Calculated properties

We ran DFT (r2SCAN) on La2RuCuN in No. 123 and found that its K0 is 104 GPa.